DFT results

Within DLPNO-CCSD(T)/CBS//B3LYP-D4 plus ωB97M-V/SMD solvation, the aqueous cleavage of the Si-N bond of SiH2(NH2)-NHSiH3 (a cluster model of hydrogen-rich nitride or polysilazane) by F⁻ (3 added explicit waters, c(etchant) = 1 mol/L, associative path instead of the lowest path located) (remark: this method missed its lab check; rough, as a constrained structure stands in for a saddle; ωB97M-V's Si-N barriers are far below those from measured etch rates) is found to have a ΔG‡(25 °C, largest rise from reactants or any earlier minimum) of 73.8 kJ/mol.
Within DFT-PBEsol, an Y-for-Ni substitution in CsCl-type nickel monoaluminide (remark: not checked against measurements) is found to have a trace of the relaxation volume tensor of 20.7 Å³, a rate of change of formation energy with (001) in-plane biaxial tensile strain of -155 meV/% and a slope of defect formation energy vs. axial tensile strain, uniaxial stress in the [100] direction of -47 meV/%.
the reaction TiBr4(g) + 13/3 Al(CH3)3(g) + 13/2 H2(g) → Al3Ti(s) + 4/3 AlBr3(g) + 13 CH4(g) was studied in CCSD(T) with measured sublimation enthalpies and rev-vdW-DF2's formation energy of the solid, where its ΔH_298K for the reaction equals -9.02 eV.
A defect pair of an O interstitial and a C-for-Si substitution in beta-silicon nitride (charge -2, atom: N with 1 C at 1.43 Å and 2 Si at 1.77 to 1.79 Å, 1.4 Å from the defect) was studied in DFT-r2SCAN, where its net Bader charge on N in the ground state equals -1.85 e and its Δq_Bader(N) relative to the pristine bulk equals 0.46 e.
Within one-shot HSE06 on r2SCAN+rVV10 orbitals and geometries, an isolated slab with 6 metal-atom layers built from bulk P21/c HfO₂ in the (010) orientation (uncapped, biaxial strain: -1.5%) (remark: not checked against measurements; the k-mesh can miss a band edge) is found to have a mean electron affinity χ of the two faces, referenced to the bulk conduction band minimum of 3.27 eV.
the gas-phase reaction Hf(N(CH3)2)4 + SiH3NHSiH3 → Hf(N(SiH3)2)(N(CH3)2)3 + HN(CH3)2 (second reactant: a molecular model of an imide bridge; surface modeled: silicon nitride) was studied in transition-state theory with Eckart tunneling on r2SCAN-D4//ωB97X-D3(BJ) (remark: not checked against measurements; overstated, as the saddle lies below the reactants), where its decadic logarithm of the reaction rate constant in cm³ per molecule per second at 100 °C in the high-pressure limit equals -15.4, its decadic logarithm of the reaction rate constant in cm³ per molecule per second at 200 °C in the high-pressure limit equals -15.5, its decadic logarithm of the reaction rate constant in cm³ per molecule per second at 300 °C in the high-pressure limit equals -15.6 and its decadic logarithm of the reaction rate constant in cm³ per molecule per second at 400 °C in the high-pressure limit equals -15.6.
Within r2SCAN + T-matrix and Boltzmann transport, a La-for-In substitution in zinc blende indium phosphide (F-43m) (N_defect = 1E+20 cm-3, zero defect charge) (remark: this method missed its lab check) is found to have an average inverse relaxation time for phonon-defect scattering at 0.5 THz (mass term only) of 0.0024 ns⁻¹, an average inverse relaxation time for phonon-defect scattering at 1 THz (mass term only) of 0.060 ns⁻¹, an average inverse relaxation time for phonon-defect scattering at 1.5 THz (mass term only) of 0.92 ns⁻¹, an average inverse relaxation time for phonon-defect scattering at 2 THz (mass term only) of 4.9 ns⁻¹ and an average inverse relaxation time for phonon-defect scattering at 3 THz (mass term only) of 3.2 ns⁻¹.
Within binary-encounter-Bethe (BEB) theory on Hartree-Fock orbitals with an ωB97M-V threshold, gaseous HfCp(NH2)2 (name: diamido(cyclopentadienyl)hafnium) (remark: not checked against measurements; Hartree-Fock's electronic state may differ from DFT's) is found to have an electron-impact TICS at 50 eV of 20.1 Å², an electron-impact TICS at 70 eV of 21.0 Å², an electron-impact TICS at 100 eV of 20.3 Å², an electron-impact TICS at 200 eV of 16.0 Å², an electron-impact TICS at 500 eV of 9.38 Å² and an electron-impact TICS at 1000 eV of 5.68 Å².
Within LAK on r2SCAN geometries, a Zn atom (bonded to 4 O; 3.64 Å from the defect) at an O vacancy holding one H (charge -1; as H on metal; the missing O was bonded to 1 In, 1 Ga and 2 Zn; nearest metals Ga at 1.5 Å, Zn at 1.9 Å, Zn at 2.6 Å, In at 2.7 Å and Ga at 3.6 Å) in amorphous InGaZnO_x (In/Ga/Zn molar ratio 1/3/2) (remark: such values missed their lab check; a learned potential made the glass; it may ionize in a larger cell; metals trap two of the electrons, and in HSE06 such forms are almost never as stable as charge +1) is found to have a ⁶⁷Zn NMR quadrupolar coupling parameter C_Q of 40.9 MHz.
Al_Zr in an MIM capacitor (orthorhombic Hf₀.₅Zr₀.₅O₂ insulator, TiN(111) electrodes) (distance 2.8 Å to the electrode's outermost atomic plane, interface 1, bonds to 6 O, 6.3×10¹³ cm⁻²) was studied in DFT-r2SCAN (remark: one site in one model; far spins add noise; not checked against measurements), where its formation enthalpy at the electrode's Fermi energy, relative to fcc Al and hcp Zr metals equals 1.01 eV.
An ordered monolayer of the carboxylic acid C13H23F3O2 (R-COOH → RCOO* + H*, R = 12,12,12-trifluorododecyl, H* on a surface anion) on bare α-Al2O3(0001) (3.83 molecules per nm², 3 per cell) was studied in rev-vdW-DF2 (remark: this kind of calculation missed its lab check; such changes were mostly too negative; includes a rearrangement of the surface; a surface atom has sunk, which raises the work function, and another form may be as low), where its WF shift vs. uncoated substrate (flat-band vacuum-level step) equals 1.65 eV.
Within DFT-PBEsol, Sr-doped polar orthorhombic ZrO₂ (Pca2₁) with Sr on 3.12% of cation sites and charge-compensating vacancies on 1.56% of O sites (single-domain (111) epitaxial film at 0% in-plane biaxial strain, single Zr₃₁SrO₆₃ SQS, 1 ∥ long axis, 3 ∥ polarization defined relative to the fluorite phase) (remark: not checked against measurements) is found to have a substrate-clamped piezoelectric constant d33,f in the out-of-plane direction of -2.72 pm/V.
a freestanding (001)-oriented ZrO₂ thin film 6 cation layers thick, cut from the ferroelectric orthorhombic Pca2_1 phase (polar c axis, 2 NH₃ adsorbed on each surface per 27 Å² cell, surfaces labeled by the as-cut polarization) was studied in PBEsol on r2SCAN+rVV10 geometries (remark: not checked against measurements; the film left that phase as it relaxed, and what it became depends on the search; sensitive to the arrangement of H), where its vacuum level difference between the polar faces (positive minus negative) equals -1.12 eV.
A Mg-for-Ga substitution in wurtzite gallium nitride (P6₃mc) (charge 0, spin 1/2, about C1 symmetry, nucleus: Ga with 4 N at 1.91 to 1.96 Å, 1.91 Å from the atom with the most spin, mean of 2 alike, the lower in isotropic coupling's size of 2 such) was studied in DFT-HSE06 (remark: may not be the lowest state of this charge; the cell is far too small for this state; the isotropic part lacks core polarization), where its A_iso(⁶⁹Ga) equals -29.1 MHz and its b(⁶⁹Ga) (axial hf term, A∥ = a + 2b) equals -0.66 MHz.
the Mg-doped Σ3 (112)[1-10] symmetric tilt grain boundary of fcc Cu (1.6 solute atoms/nm²) was studied in DFT-PBEsol (remark: the same calculation in r2SCAN missed its lab check), where its minimum segregation energy over all sites, relative to the most stable bulk Cu site (negative if bound) equals -0.32 eV.
Within DFT-r2SCAN, a defect pair of a H interstitial and an O vacancy in sinoite (disilicon dinitride oxide) (charge state -1) is found to have a net Bader charge of one silicon atom located 1.1 Å from the centre of the defect of 2.48 e, a net Bader charge of one silicon atom located 1.9 Å from the centre of the defect of 2.06 e, a net Bader charge of one nitrogen atom located 2.3 Å from the centre of the defect of -2.29 e, a net Bader charge of one nitrogen atom located 2.5 Å from the centre of the defect of -2.29 e, a net Bader charge of one nitrogen atom located 2.7 Å from the centre of the defect of -2.30 e and a net Bader charge of one nitrogen atom located 2.8 Å from the centre of the defect of -2.30 e.
Within LC-ωPBE + transition-state theory with a kT/h prefactor, the •Si≡N3 defect near the interface of Si₃N₄ on polar-face GaN (5.1 Å into the amorphous Si3N4 from interface 2, the N face, (000-1), of GaN against Si3N4, total charge 0, reaction: Si• + HF → Si-F + H) (remark: one path at one site in one model; a higher saddle may be missing; more than one step, with one saddle converged; not checked against measurements) is found to have a base-10 logarithm of the reverse rate constant (s⁻¹) including zero-point energy at 125 °C of 2.5 and a base-10 logarithm of the reverse rate constant (s⁻¹) including zero-point energy at 400 °C of 7.0.
the Si-Si cleavage step of a-Si etching by aqueous HF₂⁻ (modeled at SiH₂-SiH₂ in the ring cluster SiH₂(SiH₂)₃) (microsolvated by 3 extra waters, 1 mol/L etchant, associative route) was studied in ωB97M-V/C-PCM//B3LYP-D4 (remark: this method missed its lab check), where its G_rel of the reactant complex (RC) at 25 °C, with the infinitely separated reactants set to zero equals 28.0 kJ/mol, its first transition-state free energy referenced to the reactants at infinite separation (silicon–fluorine bond formation, 25 °C) equals 54.5 kJ/mol, its ΔG(INT1, adduct) at 25 °C relative to separated reactants equals 45.7 kJ/mol, its free energy of the second transition state (Si–Si bond breaking) with respect to the isolated reactants at 25 °C equals 55.9 kJ/mol, its ΔG(IM2) relative to isolated reactants (bond cleaved, new group on central atom, T = 25 °C) equals 40.3 kJ/mol and its Gibbs free energy of the product complex relative to the separated reactants at 25 °C equals -113.1 kJ/mol.
An O atom (bonded to 1 In, 1 Ga and 1 Zn; 2.93 Å from the defect) at an O vacancy holding one H (charge -1; as H on metal; the missing O was bonded to 2 In, 1 Ga and 1 Zn; nearest metals Zn at 2.1 Å, Ga at 2.2 Å, In at 2.6 Å, Ga at 3.2 Å and In at 3.2 Å) in InGaZnO₄ in a low-density amorphous state at 4.75 g/cm³ was studied in DFT-r2SCAN (remark: not checked against measurements; a learned potential made the glass; it may ionize in a larger cell; metals trap two of the electrons, and in HSE06 such forms are almost never as stable as charge +1; includes a lasting rearrangement of the glass; without the cell's charged background, about 0.2 eV higher per unit of positive charge; with the core hole its sign may differ), where its initial-state ΔBE(O 1s) vs. the O mean in the defect-free film equals -0.12 eV and its initial-state O 1s core-level shift (CLS) from the same atom's binding energy in the pristine structure equals 0.03 eV.
the reaction Mo((CH3)3CN)2(N(CH3)2)2* → Mo((CH3)3CN)(N(CH3)2)2* + (CH3)3CN* on Si-terminated tetragonal MoSi2(112) was studied in harmonic transition-state theory on rev-vdW-DF2 (remark: this method missed its lab check on barriers; only an estimate, as no saddle converged), where its 200 °C forward rate constant, log10(k/s⁻¹) equals -5.8, its 300 °C forward rate constant, log10(k/s⁻¹) equals -2.6, its 400 °C forward rate constant, log10(k/s⁻¹) equals -0.4, its base-10 logarithm of the per-site reverse rate constant in s⁻¹ at 300 °C and unit coverages equals -18.3 and its log10 of the reactive sticking coefficient at 300 °C equals -0.1.
an O vacancy with added 2 F near the interface of amorphous Al2O3 on amorphous InGaZnO4 (1.6 Å into the amorphous InGaZnO4 from interface 2) was studied in HISS (remark: one site in one model; shallow levels aren't counted), where its charge state stable throughout the band gap of amorphous InGaZnO₄ equals 0.00 e.
Within PBE0-D3(BJ), the gas-phase reaction SnF4(OH2) → SnF4 + H2O is found to have a Sn-O bond length to the leaving ligand in the reactant of 2.278 Å, a total Wiberg-Mayer bond index to the leaving ligand of 0.28, a relaxed force constant of the bond that breaks of 71 N/m, a net charge on the dissociating ligand in the undissociated reactant from Bader analysis of 0.09 e and an electronic dissociation energy to frozen fragments of 100 kJ/mol.
the gas-phase electron-impact dissociative ionization e + HfCl₂Br → HfCl₂⁺ + Br + 2e was studied in B2GP-PLYP-D3(BJ)//ωB97X-D3(BJ) (remark: not checked against measurements), where its reaction threshold energy from thermochemistry at 0 K equals 12.03 eV.
Within ωB97M-V//r2SCAN+rVV10, the reaction Ni(SMe2)* + 2 Cl* → Ni vacancy + NiCl2(SMe2)(g) at a top Ni atom (originally bonded to 5 Cl) on (10-14) NiCl₂ (1.44 nm² supercell) (remark: not checked against measurements) is found to have an energy to desorb the etch product of 3.47 eV.